Computed values

With r²SCAN+rVV10 with HSE06 band edges, we obtain for a Va$_{\mathrm{Te}}$ center in rock-salt BaTe (space group Fm$\bar{3}$m, #225) (remark: further charges may be stable) a zero-phonon line energy E$_{ZPL}$ for capture of an electron by the defect with charge +2 of 1.16 eV, a reorganization energy for electron capture by the q = +2 defect of 0.36 eV, an avg. phonon energy (e⁻ capture at q = +2) of 11 meV, a lower bound on the electron–phonon coupling strength (Huang–Rhys S) for electron capture at defect charge +2 of 32.1, a classical barrier for nonradiative electron capture in the +2 charge state of 0.44 eV and a peak photon energy emitted if electron capture by the +2 charge state is radiative of 0.79 eV. With HSE06 hybrid DFT, we obtain for Te vacancy in Zn3BeTe4 (space group P-43m) (remark: further charges may be stable) a (2+/0) charge transition level above the VBM of 0.95 eV, a (2+/0) charge transition level below the CBM of 1.83 eV, a (0/2-) charge transition level above the VBM of 1.72 eV and a (0/2-) charge transition level below the CBM of 1.06 eV.